[r²SCAN] Ag1 La2 Si3 (Fmmm, #69): average Bader charge of La = 1.47 e, average Bader charge of Ag = -0.81 e, average Bader charge of Si = -0.71 e
[r²SCAN] Fe1 Ga1 Ir1 Ti1 (F-43m, #216): cell volume per atom = 13.3 A^3/atom
[r2SCAN+rVV10] C2H6Te2 (C2/c, #15): energy separation between the two highest valence bands = 0.28 eV
[r²SCAN] Ca3 O18 Sc2 Se6 (R-3c, #167): nearest-neighbour bond length d(Se–O) = 1.67 Å, nearest-neighbour bond length d(Sc–O) = 2.10 Å, nearest-neighbour bond length d(Ca–O) = 2.43 Å